Q: What does r²SCAN with half a core hole give for an O atom (neighbours Ga at 1.84 Å (which has 4 O), Zn at 1.94 Å (4 O), In at 2.14 Å (5 O)) in amorphous InGaZnO4 of low density (4.75 g/cm³) (defect-free, quenched sample 1, 1 eV broadening, energy scale calibrated to ZnO's measured peak) (remark: such values missed their lab check; a learned potential made the glass)?
A: The O K-edge absorption onset at a cross section of 0.25 Mb is 531.63 eV, the E_centroid (O K-edge XAS, 528–548 eV) is 538.88 eV, the 1st peak energy in O K-XANES (of 5 peaks) is 533.8 eV, the photon energy of O K-edge absorption peak 2 of 5 is 536.0 eV, the E_peak (O K-edge absorption, peak 3 of 5) is 538.5 eV and the photon energy of the 4th of 5 absorption maxima at the oxygen K edge is 543.3 eV.